DFT results

- Ti2MoRu3 (P4/mmm): PET-OMAD-S (machine-learned potential) VRH shear modulus G 101.2 GPa, E_Hill 265.6 GPa, C11 393.0 GPa, C12 126.0 GPa, C13 184.9 GPa, C33 346.1 GPa